HSE06-D3//r2SCAN+rVV10 gives HfCl₄ on hydroxylated anatase TiO₂(001) with 4.7 terminal OH per nm² (0.78 intact molecules per nm²) (remark: not checked against measurements; the real surface's reconstruction is left out) an adsorption energy (negative if bound) of -1.48 eV. rev-vdW-DF2 predicts that atomic F adsorbed on Rh(211) (remark: this method missed its lab check) has an adsorption energy (negative if bound) of -4.31 eV and a formation energy (against HF(g) and H2(g)) of -0.42 eV. vdW-DF2 predicts that MeNH2 adsorbed on bare CoSi2(111), ending in a Si-Co-Si trilayer (0.91 intact molecules per nm²) (remark: not checked against measurements) has an adsorption energy (negative if bound) of -0.80 eV. ωB97M-V//r2SCAN+rVV10 gives Cl₂ on clean monoclinic ZrO₂(1̄11) (0.75 intact molecules per nm²) (remark: not checked against measurements; at best metastable, as a reacted form is lower in r2SCAN+rVV10) an adsorption energy (negative if bound) of -0.48 eV. rev-vdW-DF2 predicts that GaMe3/W(110) (bare surface) (0.88 intact molecules per nm²) (remark: the same calculation in r2SCAN+rVV10 missed its lab check; at best metastable, as a reacted form is lower in r2SCAN+rVV10) has an adsorption energy (negative if bound) of -1.68 eV. rev-vdW-DF2//r2SCAN+rVV10 gives monatomic F adsorbed on the NH₂- and H-covered (101̄0) face of AlN (one NH₂ on every outermost Al, one H on every outermost N) (θ = 1.08 nm⁻²) (remark: not checked against measurements) an adsorption energy (negative if bound) of -2.78 eV and an adsorption energy (against half a free F2 molecule) of -1.60 eV. optB88-vdW//rev-vdW-DF2 predicts that H₂ adsorbed on the (110) facet of tetragonal-phase MoSi₂ terminated by molybdenum and silicon (remark: the same calculation in rev-vdW-DF2 missed its lab check) has an adsorption energy (negative if bound) of -0.55 eV. RPBE-D3//r2SCAN+rVV10 predicts that WCl6 adsorbed on α-quartz SiO2(0001) with 9.7 geminal silanols per nm² (coverage 0.70 per nm², intact) (remark: the same calculation in r2SCAN+rVV10 missed its lab check) has an adsorption energy (negative if bound) of -0.40 eV. RPBE-D3//r2SCAN+rVV10 predicts that atomic Cl adsorbed on hydroxylated α-Al2O3(0001), with 5.1 terminal OH and 5.1 bridging OH per nm² (θ = 0.73 nm⁻²) (remark: not checked against measurements) has an adsorption energy (negative if bound) of -0.95 eV and an adsorption energy (against half a free Cl2 molecule) of 0.35 eV. vdW-DF2 predicts that ZrCp(NMe2)3 adsorbed on TiN(111), with a full layer of O in the places of the next N (0.68 intact molecules per nm²) (remark: not checked against measurements; an idealized termination; a bond of the surface opens) has an adsorption energy (negative if bound) of -2.32 eV. RPBE-D3//r2SCAN+rVV10 predicts that HfCl4 adsorbed on Si(100)-(2×1), with one NH2 and one H on each dimer, and every NH2 on the same side of the row (coverage 0.85 per nm², intact) (remark: not checked against measurements) has an adsorption energy (negative if bound) of -1.55 eV. rev-vdW-DF2 gives MoF₆ on clean NiSi(010) (Pnma setting, b the shortest axis) (0.89 intact molecules per nm²) (remark: not checked against measurements; may include a relaxation of the slab itself; partly dissociated, with a bond stretched by over 18%; the thin slab distorts; the surface is metastable, as it has a lower form; at best metastable, as a reacted form is lower in r2SCAN+rVV10) an adsorption energy (negative if bound) of -2.61 eV.